Computed values

According to DFT-PBE, a (010)-oriented surface of Hg₂ZnSSe₂ in Cm (6.3 Å film) has a surface energy of 0.21 J/m2.
At the DFT-r2SCAN level, a (112̄0)-oriented surface of HgSnCO in R3m (3.6 Å film) (remark: doubtful: it includes the strain energy of another functional's geometry) shows a surface energy of 0.64 J/m2.
Experimentally, SiO2 (amorphous) has a mean surface energy of 0.259 J/m² (296 K, surface enthalpy, dried precipitated silica gel, heat of solution calorimetry). According to non-SCC DFTB (tight binding), the (110) surface of orthorhombic tridymite (SiO2) in C2221 (4.4 Å film) has a surface energy of 0.71 J/m2.
At the DFT-PBE level, the (100) surface of Pb2Be2MgS5 in C2/m (19.3 Å film) shows a surface energy of 0.09 J/m2.
According to DFT-r2SCAN, a (010)-oriented surface of Ru-Rh-Co-Al compound RuRhCoAl₃ in Amm2 (4.1 Å film) has a surface energy of 2.53 J/m2.
At the MACE-MPA-0 (machine-learned potential) level, a (100)-oriented surface of α-PbO2-type SnO₂ in Pbcn (7.1 Å film) shows a surface energy of 1.57 J/m2.
At the optB88-vdW level, a (100)-oriented surface of orthorhombic PdSi (11.1 Å film) shows a surface energy of 1.72 J/m2.
According to BLYP, the (010) surface of Sc2GeHfO7 in Cm (4.4 Å film) (remark: doubtful: it includes the strain energy of another functional's geometry) has a surface energy of 1.13 J/m2.